1. monoclinic Ca5MgSe6 in C2/m: r²SCAN+rVV10 highest phonon frequency 279 cm-1, highest longitudinal phonon frequency at gamma 279 cm-1, mean phonon frequency 155 cm-1, Debye temperature of the mean phonon frequency 298 K, widest phonon gap 0 cm-1, zero point energy 28.9 meV/atom
2. monoclinic CaSnI4 in C2/m: r²SCAN+rVV10 highest phonon frequency 209 cm-1, highest longitudinal phonon frequency at gamma 209 cm-1, mean phonon frequency 87 cm-1, Debye temperature of the mean phonon frequency 166 K, widest phonon gap 20 cm-1, zero point energy 16.1 meV/atom
3. monoclinic AgZnNiF6 in C2/c: r²SCAN+U highest phonon frequency 492 cm-1, highest longitudinal phonon frequency at gamma 492 cm-1, mean phonon frequency 253 cm-1, Debye temperature of the mean phonon frequency 486 K, widest phonon gap 0 cm-1, zero point energy 47.1 meV/atom
4. coulsellite (Na3CaMg3AlF14): DFT-r2SCAN highest phonon frequency 669 cm-1, highest longitudinal phonon frequency at gamma 669 cm-1, mean phonon frequency 296 cm-1, Debye temperature of the mean phonon frequency 568 K, widest phonon gap 27 cm-1, zero point energy 55.1 meV/atom
5. monoclinic SmMoO4F in P21/c: DFT-r2SCAN highest phonon frequency 990 cm-1, mean phonon frequency 353 cm-1, Debye temperature of the mean phonon frequency 677 K, widest phonon gap 258 cm-1, zero point energy 65.7 meV/atom, isochoric specific heat at 298 K 0.408 J/(g K)
6. RbCuHfSe2S in Cmcm: DFT-r2SCAN highest phonon frequency 318 cm-1, mean phonon frequency 142 cm-1, Debye temperature of the mean phonon frequency 272 K, widest phonon gap 0 cm-1, zero point energy 26.3 meV/atom, isochoric specific heat at 298 K 0.276 J/(g K)
7. monoclinic NaErCl4 in P2/c: r²SCAN+rVV10 highest phonon frequency 315 cm-1, highest longitudinal phonon frequency at gamma 315 cm-1, mean phonon frequency 151 cm-1, Debye temperature of the mean phonon frequency 289 K, widest phonon gap 16 cm-1, zero point energy 28.1 meV/atom
8. orthorhombic BiO(NO3) in Pcca: r²SCAN+rVV10 highest phonon frequency 1639 cm-1, highest longitudinal phonon frequency at gamma 1639 cm-1, mean phonon frequency 463 cm-1, Debye temperature of the mean phonon frequency 888 K, widest phonon gap 308 cm-1, zero point energy 86.1 meV/atom
9. Sr2FeAsO6 in Fm-3m: r²SCAN+U highest phonon frequency 771 cm-1, mean phonon frequency 328 cm-1, Debye temperature of the mean phonon frequency 628 K, widest phonon gap 91 cm-1, zero point energy 60.9 meV/atom, isochoric specific heat at 298 K 0.493 J/(g K)
10. rhombohedral Bi2ScInO6 in R3: DFT-r2SCAN highest phonon frequency 645 cm-1, mean phonon frequency 290 cm-1, Debye temperature of the mean phonon frequency 556 K, widest phonon gap 53 cm-1, zero point energy 53.9 meV/atom, isochoric specific heat at 298 K 0.306 J/(g K)
11. β-Mg3As2 in P-3m1: DFT-r2SCAN highest phonon frequency 355 cm-1, highest longitudinal phonon frequency at gamma 327 cm-1, mean phonon frequency 187 cm-1, Debye temperature of the mean phonon frequency 359 K, widest phonon gap 0 cm-1, zero point energy 34.8 meV/atom
12. NaMnF3 in Pnma: r²SCAN+U highest phonon frequency 494 cm-1, highest longitudinal phonon frequency at gamma 494 cm-1, mean phonon frequency 226 cm-1, Debye temperature of the mean phonon frequency 433 K, widest phonon gap 20 cm-1, zero point energy 42.0 meV/atom
13. Zn2Ge2AsP3 in C2: DFT-r2SCAN highest phonon frequency 393 cm-1, highest longitudinal phonon frequency at gamma 393 cm-1, mean phonon frequency 228 cm-1, Debye temperature of the mean phonon frequency 437 K, widest phonon gap 31 cm-1, zero point energy 42.3 meV/atom
14. orthorhombic Ba2PO3N in Pnma: DFT-r2SCAN highest phonon frequency 1110 cm-1, highest longitudinal phonon frequency at gamma 1110 cm-1, mean phonon frequency 375 cm-1, Debye temperature of the mean phonon frequency 719 K, widest phonon gap 294 cm-1, zero point energy 69.7 meV/atom
15. TlMo2O2Cl7 in Pmmn: r²SCAN+U+rVV10 highest phonon frequency 1051 cm-1, highest longitudinal phonon frequency at gamma 1051 cm-1, mean phonon frequency 217 cm-1, Debye temperature of the mean phonon frequency 417 K, widest phonon gap 631 cm-1, zero point energy 40.4 meV/atom
16. monoclinic LiCrW2O8 in C2/c: r²SCAN+U highest phonon frequency 932 cm-1, highest longitudinal phonon frequency at gamma 927 cm-1, mean phonon frequency 409 cm-1, Debye temperature of the mean phonon frequency 784 K, widest phonon gap 14 cm-1, zero point energy 76.0 meV/atom
17. Rb2CuRhCl6 in Fm-3m: DFT-r2SCAN highest phonon frequency 311 cm-1, mean phonon frequency 133 cm-1, Debye temperature of the mean phonon frequency 255 K, widest phonon gap 46 cm-1, zero point energy 24.7 meV/atom, isochoric specific heat at 298 K 0.434 J/(g K)
18. zeta-Ti4N3: DFT-r2SCAN highest phonon frequency 611 cm-1, mean phonon frequency 385 cm-1, Debye temperature of the mean phonon frequency 738 K, widest phonon gap 122 cm-1, zero point energy 71.6 meV/atom, isochoric specific heat at 298 K 0.557 J/(g K)
19. pyrite-type RuO2: DFT-r2SCAN (remark: may be too low, without LO-TO splitting) highest phonon frequency 638 cm-1
20. rhombohedral Bi2NiGaO6 in R3: r²SCAN+U highest phonon frequency 621 cm-1, highest longitudinal phonon frequency at gamma 621 cm-1, mean phonon frequency 295 cm-1, Debye temperature of the mean phonon frequency 565 K, widest phonon gap 30 cm-1, zero point energy 54.8 meV/atom
21. leningradite (PbCu3V2O8Cl2): DFT-r2SCAN highest phonon frequency 923 cm-1, highest longitudinal phonon frequency at gamma 923 cm-1, mean phonon frequency 328 cm-1, Debye temperature of the mean phonon frequency 628 K, widest phonon gap 214 cm-1, zero point energy 60.9 meV/atom
22. orthorhombic Ba3SrTe4 in Cmmm: r²SCAN+rVV10 highest phonon frequency 148 cm-1, highest longitudinal phonon frequency at gamma 148 cm-1, mean phonon frequency 85 cm-1, Debye temperature of the mean phonon frequency 164 K, widest phonon gap 0 cm-1, zero point energy 15.9 meV/atom
23. NiGaV3Se8 in R3m: DFT-r2SCAN (remark: may be too low, without LO-TO splitting) highest phonon frequency 336 cm-1
24. orthorhombic Rb2MgH4 in Pnma: DFT-r2SCAN highest phonon frequency 1385 cm-1, highest longitudinal phonon frequency at gamma 1380 cm-1, mean phonon frequency 474 cm-1, Debye temperature of the mean phonon frequency 910 K, widest phonon gap 438 cm-1, zero point energy 88.2 meV/atom
25. orthorhombic Mg5In2 in Ibam: DFT-r2SCAN highest phonon frequency 280 cm-1, mean phonon frequency 152 cm-1, Debye temperature of the mean phonon frequency 292 K, widest phonon gap 6 cm-1, zero point energy 28.3 meV/atom, isochoric specific heat at 298 K 0.472 J/(g K)
26. monoclinic NdTaO4 in P2/c: DFT-r2SCAN highest phonon frequency 827 cm-1, highest longitudinal phonon frequency at gamma 827 cm-1, mean phonon frequency 354 cm-1, Debye temperature of the mean phonon frequency 679 K, widest phonon gap 0 cm-1, zero point energy 65.8 meV/atom
27. Y2Cu2O5 in Pna21: DFT-r2SCAN highest phonon frequency 632 cm-1, mean phonon frequency 314 cm-1, Debye temperature of the mean phonon frequency 602 K, widest phonon gap 0 cm-1, zero point energy 58.4 meV/atom, isochoric specific heat at 298 K 0.471 J/(g K)
28. trigonal Cs4Au6S5 in P31m: r²SCAN+rVV10 highest phonon frequency 357 cm-1, highest longitudinal phonon frequency at gamma 357 cm-1, mean phonon frequency 133 cm-1, Debye temperature of the mean phonon frequency 255 K, widest phonon gap 166 cm-1, zero point energy 24.7 meV/atom
29. rhombohedral SrGe(BO3)2 in R-3: DFT-r2SCAN highest phonon frequency 1405 cm-1, highest longitudinal phonon frequency at gamma 1405 cm-1, mean phonon frequency 540 cm-1, Debye temperature of the mean phonon frequency 1036 K, widest phonon gap 230 cm-1, zero point energy 100.4 meV/atom
30. tetragonal Cu2GaBSe4 in I-4: DFT-r2SCAN highest phonon frequency 561 cm-1, highest longitudinal phonon frequency at gamma 543 cm-1, mean phonon frequency 206 cm-1, Debye temperature of the mean phonon frequency 395 K, widest phonon gap 244 cm-1, zero point energy 38.3 meV/atom
31. orthorhombic MgIrO4 in Pnc2: DFT-r2SCAN (remark: may be too low, without LO-TO splitting) highest phonon frequency 754 cm-1
32. Mn2CoGe in Imm2: DFT-r2SCAN highest phonon frequency 285 cm-1, mean phonon frequency 179 cm-1, Debye temperature of the mean phonon frequency 343 K, widest phonon gap 0 cm-1, zero point energy 33.3 meV/atom, isochoric specific heat at 298 K 0.386 J/(g K)